PBEsol run on In2O3: In2O3 with 2 Ga, 1 O and 1 Si added, and 3 In removed, in charge state −1, structure e041eb finished: energy from the start = -0.46 eV
DFT-r2SCAN run on terbium nickel antimonide (TbNi2Sb2) [P4/nmm] finished: volume = 19.2 Å³ per atom